DFT results

[r2SCAN meta-GGA] Ta5GaSn2 (I4/mcm), (210) surface: work function φ = 4.2 eV
[r2SCAN meta-GGA] Li5Mg2Ag5(100) (C2/m): work function φ = 3.1 eV
[r2SCAN meta-GGA] ErFe4B(10-12) (P6/mmm): work function φ = 4.1 eV
[r2SCAN meta-GGA] Cr(321) (Im-3m): work function φ = 4.1 eV; vs expt.: Cr (bcc, Im-3m): work function 4.6 eV
[r2SCAN meta-GGA] DyFe2B2(101) (Fddd): work function φ = 3.5 eV
[r2SCAN meta-GGA] Ba2Cu3Sn5 (Ibam), (211) surface: work function φ = 3.6 eV
[r2SCAN meta-GGA] Hf2Hg(001) (I4/mmm): work function φ = 4.1 eV
[DFT (PBEsol)] Tc2Al(105) (I4/mmm): work function φ = 4.5 eV
[r2SCAN meta-GGA] TiRhAs (Pnma), (101) surface: work function φ = 3.9 eV
[r2SCAN meta-GGA] CaCu4P2(100) (P21/c): work function φ = 3.8 eV
[r2SCAN meta-GGA] CrB-type ScGa(111): work function φ = 4.1 eV
[r2SCAN meta-GGA] Mn3FeGe2 (Ibam), (011) surface: work function φ = 4.5 eV
[r2SCAN+rVV10] Nb6MoRu(11-23) (R-3m): work function φ = 4.1 eV
[r2SCAN meta-GGA] CaGaP(001) (Pnma): work function φ = 4.0 eV
[r2SCAN meta-GGA] MnFeSi2(102) (P21): work function φ = 4.5 eV
[r2SCAN meta-GGA] Zr4AlGe(332) (I422): work function φ = 4.0 eV
[DFT (PBEsol)] Ti2NbSn(110) (Fm-3m): work function φ = 4.3 eV
[r2SCAN meta-GGA] Sr2CaSn2N2(100) (P21/m): work function φ = 3.7 eV
[r2SCAN meta-GGA] Nb4Co4Si7 (I4/mmm), (100) surface, no spin: work function φ = 4.8 eV
[r2SCAN meta-GGA] Yb3Sn5(110) (Cmcm): work function φ = 4.3 eV
[r2SCAN+rVV10] SrIrIn2(041) (Cmcm): work function φ = 3.4 eV
[r2SCAN meta-GGA] Fe3Rh(221) (P4/mmm): work function φ = 4.2 eV
[r2SCAN meta-GGA] beta-MoSi2 (P6222), (11-21) surface: work function φ = 4.5 eV; vs expt.: MoSi2 (I4/mmm): work function 4.73 eV
[r2SCAN+rVV10] LaCu2Sb2(100) (P4/nmm): work function φ = 4.0 eV
[r2SCAN meta-GGA] Nb5Ge3C(21-32) (P63/mcm): work function φ = 4.2 eV
[r2SCAN meta-GGA] SrPd4Sb2 (P42/mnm), (301) surface: work function φ = 3.7 eV
[r2SCAN meta-GGA] Ba2CaGe2N2(011) (P21/m): work function φ = 2.4 eV
[r2SCAN meta-GGA] DyHfB4(10-12) (P6/mmm): work function φ = 3.6 eV
[r2SCAN meta-GGA] Zr2Ni (I4/mmm), (103) surface: work function φ = 3.9 eV
[r2SCAN meta-GGA] Pt6AuZn5(121) (Immm): work function φ = 4.9 eV
[r2SCAN+rVV10] Nd5CuBi3(0001) (P63/mcm): work function φ = 2.9 eV
[r2SCAN meta-GGA] Sc6Se5(10-1) (C2/m): work function φ = 3.1 eV